DFT results

PBEsol predicts that Co3Pd (space group P-6m2) has a density of states N(E) averaged over approximately EF ± 0.2 eV of 0.986 states/eV per atom, an average Fermi velocity of 3.014 10⁵ m/s, a near-EF spin polarization of -66.95 %, a max. atomic spin moment ms of 1.719 μ_B, a direction-averaged Drude plasma frequency of 5.911 eV and a Drude plasma frequency for light polarized in the basal plane of 6.129 eV.